{"compound": "the reaction Ru(cod)(CO)3* → Ru(cyclo[CCH2CH2CHCHCH2CH2CH])(CO)3* + H* on Ru(0001) precovered with 7.5 CO per nm²", "system": "1.59 nm² cell, cod: 1,5-cyclooctadiene", "method": "harmonic transition-state theory on r2SCAN+rVV10//rev-vdW-DF2", "remark": "the same calculation in rev-vdW-DF2 missed its lab check on clean surfaces' barriers; may be too fast, as any rise to the separated fragments isn't counted", "common logarithm of the reaction probability per surface collision from the gas phase at 300 °C, layer blocking not included": 0.0}
{"compound": "SiH₄(ads) → SiH₃(ads) + H(ads) over Cp-precovered (1.9 per nm²) Ni/Si-terminated NiSi(111)", "system": "cell cross-section 1.54 nm^2", "method": "harmonic transition-state theory on rev-vdW-DF2", "remark": "this method missed its lab check on clean surfaces' barriers; the surface itself rearranges; any barrier to entering the layer is left out", "common logarithm of the reaction probability per surface collision from the gas phase at 300 °C, layer blocking not included": -1.1}
{"compound": "reaction Ru(chd)(CO)3* → Ru(cyclo[CH2CHCHCHCHCH])(CO)3* + H* on Al-terminated RuAl(100) precovered with 1.2 chd per nm²", "system": "1.61 nm² cell, chd: 1,3-cyclohexadiene", "method": "harmonic transition-state theory on optB88-vdW//rev-vdW-DF2", "remark": "the same calculation in rev-vdW-DF2 missed its lab check on clean surfaces' barriers; any barrier to entering the layer is left out; may be too fast, as any rise to the separated fragments isn't counted", "common logarithm of the reaction probability per surface collision from the gas phase at 300 °C, layer blocking not included": -1.0}
{"compound": "reaction Cu(P(CH3)3)(acac)* → Cu(CH3C(O)CHC(CH2)O)(P(CH3)3)* + H* on Al-terminated θ-CuAl2(001) precovered with 15.9 Al per nm²", "system": "1.83 nm² cell, acac: acetylacetonate", "method": "harmonic transition-state theory on optB88-vdW//rev-vdW-DF2", "remark": "the same calculation in rev-vdW-DF2 missed its lab check on clean surfaces' barriers; the surface itself rearranges; may be too fast, as any rise to the separated fragments isn't counted", "common logarithm of the reaction probability per molecule striking the surface from the gas at 300 °C": 0.0}
{"compound": "the reaction Mo(CH2CHCHCH2)3* → Mo(CH2CHCHCH2)2* + CH2CHCHCH2* on Mo(110) precovered with 1.7 CH2CHCHCH2 per nm²", "system": "1.75 nm² cell", "method": "harmonic transition-state theory on r2SCAN+rVV10//rev-vdW-DF2", "remark": "the same calculation in rev-vdW-DF2 missed its lab check on clean surfaces' barriers; the barrier may be far too high, as the path may not begin at the reactant's lowest pose; a lower path, on which other bonds change too, may exist; any barrier to entering the layer is left out; only an estimate, as no saddle converged; may be too fast, as any rise to the separated fragments isn't counted", "common logarithm of the reaction probability per surface collision from the gas phase at 300 °C, layer blocking not included": 0.0}
{"compound": "the reaction SiH3Cl* → SiH2Cl* + H* on Si-terminated CoSi2(111) precovered with 3.4 (EtCp) per nm²", "system": "1.49 nm² cell", "method": "harmonic transition-state theory on RPBE//rev-vdW-DF2", "remark": "the layer has a lower arrangement that the search missed; DFT didn't follow the whole path", "common logarithm of the reaction probability per surface collision from the gas phase at 300 °C, layer blocking not included": -23.6}
{"compound": "loss of one H atom from adsorbed HCOOH to the Rh(211) surface, leaving COOH* and H*, at a CO precoverage of 9.4 per nm²", "system": "cell cross-section 1.07 nm^2", "method": "harmonic transition-state theory on optB88-vdW//rev-vdW-DF2", "remark": "the same calculation in rev-vdW-DF2 missed its lab check on clean surfaces' barriers; the barrier may be too high, as the path starts above the reactants' lowest state; any barrier to entering the layer is left out", "common logarithm of the reaction probability per surface collision from the gas phase at 300 °C, layer blocking not included": -6.2}
{"compound": "reaction Ti(N(CH3)2)3(Cp)* → Ti(cyclo[CCHCHCHCH])(N(CH3)2)3* + H* on Si/Ti-terminated C54-TiSi2(131) (axes a < b < c)", "method": "harmonic transition-state theory on optB88-vdW//rev-vdW-DF2", "remark": "the same calculation in rev-vdW-DF2 missed its lab check on barriers; the barrier may be too low, as DFT didn't follow the whole path", "common logarithm of the reaction probability per molecule striking the surface from the gas at 300 °C": 0.0}
{"compound": "the reaction CH3CHCH2* → CH2CHCH2* + H* on Si-terminated IrSi(011) (axes b < a < c) precovered with 15.3 Si per nm²", "system": "1.57 nm² cell", "method": "harmonic transition-state theory on RPBE//rev-vdW-DF2", "remark": "the barrier may be too high, as the path starts above the reactants' lowest state; the layer is metastable", "common logarithm of the reaction probability per molecule striking the surface from the gas at 300 °C": -8.0}
{"compound": "Al(CH₃)₂Cl* → Al(CH₃)₂* + Cl* on F-precovered, Al-terminated Al₃Ti(110) (15.0 F/nm²)", "system": "cell cross-section 1.4 nm^2", "method": "harmonic transition-state theory on optB88-vdW//rev-vdW-DF2", "remark": "the same calculation in rev-vdW-DF2 missed its lab check on clean surfaces' barriers; the layer has a lower arrangement that the search missed; the surface itself rearranges; the layer rearranges into a higher form than its reference, and a lower one may exist; may include a further rebuilding of the surface; any barrier to entering the layer is left out; only an estimate, as no saddle converged; may be too fast, as any rise to the separated fragments isn't counted", "common logarithm of the reaction probability per surface collision from the gas phase at 300 °C, layer blocking not included": 0.0}
{"compound": "the reaction MoO2Br2* → MoOBr2* + O* on Si-terminated Mo3Si(110) precovered with 5.9 I per nm²", "system": "1.35 nm² cell", "method": "harmonic transition-state theory on RPBE//rev-vdW-DF2", "remark": "the layer rearranges into a higher form than its reference, and a lower one may exist; may be too fast, as any rise to the separated fragments isn't counted", "common logarithm of the reaction probability per surface collision from the gas phase at 300 °C, layer blocking not included": -25.6}
{"compound": "reaction HCOOH* → HCO* + OH* on Ir(211) precovered with 1.6 (MeCp) per nm²", "system": "cell cross-section 1.82 nm^2", "method": "harmonic transition-state theory on rev-vdW-DF2", "remark": "this method missed its lab check on clean surfaces' barriers; any barrier to entering the layer is left out", "common logarithm of the reaction probability per surface collision from the gas phase at 300 °C, layer blocking not included": -0.1}
{"compound": "bond cleavage in ScI₃* yielding ScI₂* and I* on the Al/Sc-terminated (111) facet of Al₃Sc decorated with Sc adatoms at 10.3 nm⁻²", "system": "cell cross-section 1.16 nm^2", "method": "harmonic transition-state theory on RPBE//rev-vdW-DF2", "remark": "the saddle has no imaginary mode on a rigid slab; may include the slab's own magnetism; may be too fast, as any rise to the separated fragments isn't counted", "common logarithm of the reaction probability per molecule striking the surface from the gas at 300 °C": 0.0}
{"compound": "reaction Ni(dmap)2* → Ni(CH3N(CH3)CH2C(CH3)O)(dmap)* + H* on Al/Ni-terminated NiAl(110) precovered with 4.9 Al(CH3) per nm²", "system": "1.64 nm² cell, dmap: 1-dimethylamino-2-propoxide", "method": "harmonic transition-state theory on r2SCAN+rVV10//rev-vdW-DF2", "remark": "the same calculation in rev-vdW-DF2 missed its lab check on clean surfaces' barriers; the barrier may be too high, as the path starts above the reactants' lowest state; any barrier to entering the layer is left out", "common logarithm of the reaction probability per surface collision from the gas phase at 300 °C, layer blocking not included": -3.0}
{"compound": "SiH₂Cl₂(ads) → SiH₂Cl(ads) + Cl(ads) over Si-precovered (14.4 per nm²) Ru/Si-terminated RuSi(110) of the CsCl type", "system": "cell cross-section 0.97 nm^2", "method": "harmonic transition-state theory on RPBE//rev-vdW-DF2", "common logarithm of the reaction probability per molecule striking the surface from the gas at 300 °C": -16.5}
{"compound": "SiH₂I₂* dissociation to SiH₂I* + I* on the (101̄2) face of Si-terminated TaSi₂ carrying 7.9 CH₃ per nm²", "system": "cell cross-section 1.53 nm^2", "method": "harmonic transition-state theory on r2SCAN+rVV10//rev-vdW-DF2", "remark": "the same calculation in rev-vdW-DF2 missed its lab check on clean surfaces' barriers; the layer has a lower arrangement that the search missed; the surface itself rearranges; a lower path, on which other bonds change too, may exist; the barrier may be too low, as DFT didn't follow the whole path", "common logarithm of the reaction probability per surface collision from the gas phase at 300 °C, layer blocking not included": -19.5}
{"compound": "splitting of surface-bound SiClF₃ into adsorbed SiF₃ and one chlorine adatom on the silicon-terminated (112) face of tetragonal WSi₂ precovered with 9.6 fluorine atoms per square nanometer", "system": "cell cross-section 1.24 nm^2", "method": "harmonic transition-state theory on RPBE//rev-vdW-DF2", "remark": "the barrier may be too high, as the path starts above the reactants' lowest state; the surface itself rearranges; the layer rearranges into a higher form than its reference, and a lower one may exist; may include a further rebuilding of the surface", "common logarithm of the reaction probability per surface collision from the gas phase at 300 °C, layer blocking not included": -30.9}
{"compound": "surface step Si₃H₈* → SiH₃SiHSiH₃* + H* on the Ni termination of δ-Ni₂Si(100) (cell axes b < a < c) covered beforehand with 2.9 PF₃ per nm²", "system": "cell cross-section 1.05 nm^2", "method": "harmonic transition-state theory on rev-vdW-DF2", "remark": "this method missed its lab check on clean surfaces' barriers; the layer rearranges into a higher form than its reference, and a lower one may exist", "common logarithm of the reaction probability per surface collision from the gas phase at 300 °C, layer blocking not included": 0.0}
{"compound": "SiHCl₃* → SiCl₃* + H* on CoSi(100) (Co/Si-terminated) with 1.3 nm⁻² of preadsorbed N,N'-diisopropylacetamidinate", "system": "1.56 nm² cell, iPr-amd: N,N'-diisopropylacetamidinate", "method": "harmonic transition-state theory on rev-vdW-DF2", "remark": "this method missed its lab check on clean surfaces' barriers; any barrier to entering the layer is left out; may be too fast, as any rise to the separated fragments isn't counted", "common logarithm of the reaction probability per surface collision from the gas phase at 300 °C, layer blocking not included": -2.8}
{"compound": "the reaction Al(C2H5)3* → Al(C2H5)2* + C2H5* on Al/Ir-terminated IrAl(110) precovered with 2.9 CH2CHCH2 per nm²", "system": "1.02 nm² cell", "method": "harmonic transition-state theory on rev-vdW-DF2", "remark": "this method missed its lab check on clean surfaces' barriers; the barrier may be too high, as the path starts above the reactants' lowest state; the layer rearranges into a higher form than its reference, and a lower one may exist; no saddle was found on the path; may be too fast, as any rise to the separated fragments isn't counted", "common logarithm of the reaction probability per surface collision from the gas phase at 300 °C, layer blocking not included": -8.8}